DFT results

Compound; Case; Theory; Remark; Result
clean Ta(110) single-crystal surface; ordered monolayer of the phosphonic acid C6H2F5O3P (R-PO(OH)2 → RPO3H* + ½ H2, R = pentafluorophenyl), coverage 3.26 molecules nm⁻², 2 per surface cell; r²SCAN+rVV10 on rev-vdW-DF2 geometries; not checked against measurements; "energy change per molecule on reaction of the gas with the uncoated surface (negative if energy is released) -4.04 eV; bare-surface work function Φ0 4.98 eV"
clean Al(111) single-crystal surface; ordered monolayer of the phosphonic acid C8H19O3P (R-PO(OH)2 → RPO3H* + ½ H2, R = octyl), coverage 4.84 molecules nm⁻², 1 per surface cell; r²SCAN+rVV10 on rev-vdW-DF2 geometries; "not checked against measurements; a thicker slab binds a little more weakly"; energy change per molecule on reaction of the gas with the uncoated surface (negative if energy is released) -3.08 eV
uncovered (0001) surface of the hexagonal phase of La₂O₃; ordered monolayer of the amine C8H19N (R-NH2 → RNH2*, R = octyl), coverage 2.99 molecules nm⁻², 2 per surface cell; r²SCAN+rVV10 on rev-vdW-DF2 geometries; not checked against measurements; energy change per molecule on reaction of the gas with the uncoated surface (negative if energy is released) -1.32 eV
bare SnO₂(110) in the rutile structure; ordered monolayer of the carboxylic acid C13H10O2 (R-COOH → RCOO* + H*, R = biphenyl-4-yl, H* on a surface anion), coverage 3.11 molecules nm⁻², 2 per surface cell; r²SCAN+rVV10 on rev-vdW-DF2 geometries; "not checked against measurements; sensitive to the slab's thickness"; energy change per molecule on reaction of the gas with the uncoated surface (negative if energy is released) -3.18 eV